[r²SCAN+rVV10] As2Cl (20-1) surface (#12): surface energy per unit area = 0.14 J m⁻²
[r²SCAN+rVV10] suolunite (Ca2Si2O5(OH)2·H2O), (010) face: surface energy per unit area = 0.99 J m⁻²
[r²SCAN] BeOs3Ti4 (110) surface (#123): surface energy per unit area = 2.94 J m⁻²
[r²SCAN+rVV10] Ca2HgSb (Amm2), (111) surface: surface energy per unit area = 0.71 J m⁻²
[r²SCAN] FeMnSi2 (11-1) surface (#4): surface energy per unit area = 2.02 J m⁻²
[r²SCAN+rVV10] germanium ditelluride (GeTe2) (#164), (11-20) face: surface energy per unit area = 0.35 J m⁻²
[r²SCAN] AlNiNb (013) surface (#74): surface energy per unit area = 2.53 J m⁻²
[r²SCAN+rVV10] CdSr2As2 (010) surface (#36): surface energy per unit area = 0.89 J m⁻²
[r²SCAN] fcc Ir (Fm-3m), (110) surface: surface energy per unit area = 3.10 J m⁻²
[r²SCAN+rVV10] defect chalcopyrite mercury thiogallate (103) surface: surface energy per unit area = 0.69 J m⁻²
[r²SCAN+rVV10] Cd2HgTe2S (100) surface (#36): surface energy per unit area = 0.35 J m⁻²
[r²SCAN] Mn4Tb3CaO12 (001) surface (#6): surface energy per unit area = 1.23 J m⁻²
[r²SCAN] NdCo12B6 (R-3m), (40-41) surface: surface energy per unit area = 2.70 J m⁻²
[r²SCAN] Ir4Fe (121) surface (#87): surface energy per unit area = 2.41 J m⁻²
[r²SCAN] IrSbTe (210) surface (#198): surface energy per unit area = 1.32 J m⁻²
[r²SCAN+U] olivine-type lithium nickel phosphate (121) surface: surface energy per unit area = 1.00 J m⁻²
[r²SCAN+rVV10] MoHfP (11-21) surface (#189): surface energy per unit area = 2.61 J m⁻²
[r²SCAN] Ta7LuO19 (10-10) surface (#188): surface energy per unit area = 1.21 J m⁻²
[r²SCAN+rVV10] RhPS (100) surface (#198): surface energy per unit area = 1.61 J m⁻²
[r²SCAN] AlFe2Y (10-11) surface (#166): surface energy per unit area = 1.74 J m⁻²
[r²SCAN] AlCo6Mn5 (001) surface (#65): surface energy per unit area = 2.30 J m⁻²
[r²SCAN] Ta3HfN6 (10-1) surface (#11): surface energy per unit area = 2.00 J m⁻²
[r²SCAN] AlPdHf (010) surface (#38): surface energy per unit area = 1.83 J m⁻²
[r²SCAN] calcium thiocyanate (Ca(SCN)2) (#15), (112) face: surface energy per unit area = 0.22 J m⁻²
[r²SCAN] Cs2SiS3 (001) surface (#12): surface energy per unit area = 0.18 J m⁻²
[r²SCAN] Hf2Zn (I4/mmm), (103) surface: surface energy per unit area = 1.91 J m⁻²
[r²SCAN] MgZr3Zn4 (I4/mmm), (100) surface: surface energy per unit area = 1.64 J m⁻²
[r²SCAN] V2Mn4Al3 (P-3m1), (11-20) surface: surface energy per unit area = 1.81 J m⁻²
[r²SCAN] tetragonal calcium titanate perovskite (211) surface: surface energy per unit area = 1.24 J m⁻²
[r²SCAN] orthorhombic indium vanadate (112) surface: surface energy per unit area = 0.81 J m⁻²
[r²SCAN+rVV10] Bi14O20(SO4) (Cm), (021) surface: surface energy per unit area = 0.42 J m⁻²
[r²SCAN+U] Mn3Ni2O8 (100) surface (#12): surface energy per unit area = 0.71 J m⁻²